DFT results

According to HSE, CsBiSI2 (space group P21/m) has a theoretical smallest direct gap of 2.26 eV.
At the HSEsol level, NaGaS$_{2}$ (sodium gallium sulfide) (space group I-42d, no. 122) shows a theoretical smallest direct gap of 3.78 eV, a calculated density of 2.91 g cm⁻³ and a ΔE vs. competing phases of -48 meV atom⁻¹.
As measured, CaCl2 (Pnnm) has a band gap of 10.5 eV (single crystal, XPS and quantum yield). At the HSE level, CaCl2 (space group R-3m) shows a theoretical smallest direct gap of 6.90 eV.
At the r²SCAN+U level, BeMnF$_{4}$ (beryllium manganese fluoride) (space group I-42m, no. 121) shows a theoretical smallest direct gap of 5.96 eV.